Simulation summary

When Cd on Ga's site next to Cd on Ga's site in wurtzite GaN in P63mc (charge +1, spin 3/2, about C1 symmetry, nucleus: Cd with 4 N at 2.12 to 2.23 Å, part of the defect, 2.17 Å from the atom with the most spin) is calculated with r2SCAN on HSE06 geometries (remark: the isotropic part lacks core polarization), the isotropic part of the hyperfine interaction with cadmium-111 is 153 MHz and the anisotropic ¹¹¹Cd hyperfine coupling constant b (A∥ = a + 2b) is 5.42 MHz.